Computed values

Crystal  System  Theory  Average effective coordination number of Ag  Average bond distance of Ag to its bonded neighbors [Å]  Average effective coordination number of Hf  Average bond distance of Hf to its bonded neighbors [Å]  Average effective coordination number of Zr  Average bond distance of Zr to its bonded neighbors [Å]
antipolar orthorhombic (Pbca) Hf0.5Zr0.5O2 with Ag on 6.25% of the cation sites and compensating vacancies on 4.69% of the O sites  stress-free, one quasi-random Hf15Zr15Ag2O61 cell  r²SCAN+rVV10  5.2  2.429  6.6  2.121  6.5  2.136